First-principles data

PBE+D3(BJ) run on Mo3WS8 (space group Imm2), +1% biaxial strain in the (010) plane (remark: doubtful) finished: electron band mass = 0.62 mₑ
r2SCAN+rVV10 run on WHfCSi (space group R3m) finished: Fermi velocity averaged over the Fermi surface = 3.815 10⁵ m/s
GGA-PBE run on Na2SO (space group No. 157) finished: electron band mass = 0.49 mₑ
SevenNet-l3i5 (machine-learned potential) run on TaScO4 (space group No. 115) finished: atomic volume = 11 Å^3/atom
PET-OMat-S (machine-learned potential) run on Sc3BN4 (space group No. 11) finished: E_form = -1.4 eV atom⁻¹
GGA-PBEsol run on BaCa2P2 (space group Cmc21) finished: E_form = -1.1 eV atom⁻¹
LDA run on Cu2BaPAs (space group No. 107) finished: E_form = -0.6 eV atom⁻¹
GFN1-xTB (tight binding) run on fluorite-type CoSi2 (space group Fm-3m), -0.75% biaxial strain in the (111) plane finished: lowest optical phonon frequency at Γ (imaginary shown as negative) = 311.8 cm^-1
GGA-PBEsol run on Mn2CaSrO6 (space group No. 225) (remark: not the ground state) finished: atomic volume = 11 Å^3/atom
EAM (force field) run on Ag4Cu3Al (space group Pmm2), +2% biaxial strain in the (100) plane finished: energy difference ΔE with respect to the unstrained lattice = 6.478 meV per atom, average in-plane normal stress (+ tensile, − compressive) = 3.370 GPa
PET-OMat-S (machine-learned potential) run on Pb5STe4 (space group I4/mmm) (remark: without LO-TO splitting) finished: highest-frequency Γ mode without LO–TO splitting = 185 cm^-1
GGA-PBEsol run on zircon-type ScPO4 (space group I41/amd), +0.5% biaxial strain in the (001) plane finished: lowest optical phonon frequency at Γ (imaginary shown as negative) = 122.5 cm^-1, average ε_∞ = 3.829, direction-averaged n(0) = 1.957, birefringence (n_e − n_o) = 0.146